{"formula": "Rb2NaCrF6", "sg": "Fm-3m", "case": "(110) surface, 8.9 Å film", "xc": "HISS", "net magnetic moment μ [Bohr magnetons per atom]": 0.3}
{"formula": "CrRh3", "sg": "I4/mmm", "case": "(100)-oriented surface, 7.5 Å film", "xc": "TASK", "remark": "doubtful", "net magnetic moment μ [Bohr magnetons per atom]": 0.5}
{"formula": "Ba3Ga2", "case": "(110) slab, about 12 Å thick, with Eu for the outermost Ba", "xc": "HSE", "net magnetic moment μ [Bohr magnetons per atom]": 0.8}
{"formula": "Co2PtNi3", "sg": "Amm2", "case": "(010)-oriented surface, 6.4 Å film", "xc": "HSE", "remark": "doubtful: the run may have ended in a false, metastable or unconverged electronic or spin state", "net magnetic moment μ [Bohr magnetons per atom]": 1.2}
{"formula": "Zr2CoS4", "sg": "Cm", "xc": "HSE12s", "net magnetic moment μ [Bohr magnetons per atom]": 0.2}
{"formula": "BaCaFeN2", "sg": "C2/m", "case": "(010)-oriented surface, 4.9 Å film", "xc": "r²SCAN", "remark": "not the ground state", "net magnetic moment μ [Bohr magnetons per atom]": 0.6}
{"formula": "Cr4Rh4Ni5", "sg": "I4/m", "case": "(110)-oriented surface, 6.5 Å film", "xc": "r2SCAN+rVV10", "net magnetic moment μ [Bohr magnetons per atom]": 0.9}
{"formula": "PuZnPd", "sg": "Imma", "xc": "DFT-LDA", "net magnetic moment μ [Bohr magnetons per atom]": 1.9}
{"formula": "Pt2Co5Cu", "sg": "Cmmm", "xc": "HSE", "remark": "doubtful: it relaxed to a cell whose proportions differ from the given one's by over 8%", "net magnetic moment μ [Bohr magnetons per atom]": 1.4}
{"formula": "GdCuO3", "sg": "Pnma", "xc": "HISS", "net magnetic moment μ [Bohr magnetons per atom]": 1.4}
{"formula": "UNi2In", "sg": "Fm-3m", "case": "(110)-oriented surface, 6.8 Å film", "xc": "GGA-PBEsol", "net magnetic moment μ [Bohr magnetons per atom]": 0.4}
{"formula": "Fe3Co2", "sg": "I4/mmm", "case": "(001)-oriented surface, 21.1 Å film", "xc": "HSE", "net magnetic moment μ [Bohr magnetons per atom]": 2.6}
{"formula": "FeGa2Al6", "sg": "P-62m", "case": "(10-10)-oriented surface, 18.2 Å film", "xc": "GGA-PBEsol", "net magnetic moment μ [Bohr magnetons per atom]": 0.1}
{"formula": "ZrMnPt2", "sg": "I4/mmm", "xc": "HSE", "net magnetic moment μ [Bohr magnetons per atom]": 1.1}
{"formula": "MnNi3Ga2", "sg": "P-3m1", "case": "(11-20)-oriented surface, 8.1 Å film", "xc": "DFT-LDA", "net magnetic moment μ [Bohr magnetons per atom]": 0.7}
{"formula": "RbCo2Se2", "sg": "I4/mmm", "case": "(101)-oriented surface, 11.0 Å film", "xc": "HSE", "net magnetic moment μ [Bohr magnetons per atom]": 1.0}
{"formula": "CaIrO3", "sg": "Cmcm", "case": "(110) surface, 12.1 Å film", "xc": "BLYP", "remark": "doubtful", "net magnetic moment μ [Bohr magnetons per atom]": 0.0}
{"formula": "NaCl-type UAs", "case": "(001)-oriented surface, 11.4 Å film", "xc": "rVV10", "net magnetic moment μ [Bohr magnetons per atom]": 1.2}
{"formula": "NaNdSe2", "sg": "R-3m", "case": "(11-20)-oriented surface, 4.2 Å film", "xc": "PBEsol+SOC", "net magnetic moment μ [Bohr magnetons per atom]": 0.7}
{"formula": "PrCoGe", "sg": "P4/nmm", "case": "(100) surface, 4.1 Å film", "xc": "PBEsol+SOC", "remark": "doubtful: the cells may be in different spin or electronic states, so their differences needn't come from the stated change", "net magnetic moment μ [Bohr magnetons per atom]": 0.7}
{"formula": "Pd3NiCu2", "sg": "P4/mmm", "case": "(110)-oriented surface, 4.1 Å film", "xc": "r²SCAN", "net magnetic moment μ [Bohr magnetons per atom]": 0.3}
{"formula": "UPAs", "sg": "P4/nmm", "xc": "PBEsol+SOC", "net magnetic moment μ [Bohr magnetons per atom]": 0.3}
{"formula": "β-USi2", "sg": "P6/mmm", "case": "(11-20)-oriented surface, 10.0 Å film", "xc": "mTASK", "net magnetic moment μ [Bohr magnetons per atom]": 0.9}
{"formula": "Ca2FeReO6", "sg": "P21/c", "case": "(010) surface, 5.5 Å film", "xc": "DFT-LDA", "net magnetic moment μ [Bohr magnetons per atom]": 0.3}
{"formula": "MnNi2Cu", "sg": "I4/mmm", "xc": "GGA-PBEsol", "net magnetic moment μ [Bohr magnetons per atom]": 1.0}
{"formula": "HfCrN", "sg": "P4/nmm", "case": "(100)-oriented surface, 4.6 Å film", "xc": "r²SCAN", "remark": "doubtful", "net magnetic moment μ [Bohr magnetons per atom]": 0.5}
{"formula": "EuGa", "sg": "C2/m", "case": "(001)-oriented surface, 10.5 Å film", "xc": "BEEF-vdW", "net magnetic moment μ [Bohr magnetons per atom]": 3.5}
{"formula": "La2O3-type U2N3", "case": "(0001)-oriented surface, 11.3 Å film", "xc": "DFT-LDA", "net magnetic moment μ [Bohr magnetons per atom]": 0.6}
{"formula": "inverse Heusler Fe2CoAl", "case": "(110)-oriented surface, 6.0 Å film", "xc": "PBEsol+SOC", "net magnetic moment μ [Bohr magnetons per atom]": 1.4}
{"formula": "Mg2MnBr6", "sg": "P-31m", "xc": "HSE", "net magnetic moment μ [Bohr magnetons per atom]": 0.6}
{"formula": "Mn3Al5", "sg": "P4/mmm", "xc": "SCAN+rVV10", "net magnetic moment μ [Bohr magnetons per atom]": 0.8}
{"formula": "FePt2", "sg": "I4/mmm", "case": "(001)-oriented surface, 11.3 Å film", "xc": "HSEsol", "net magnetic moment μ [Bohr magnetons per atom]": 1.4}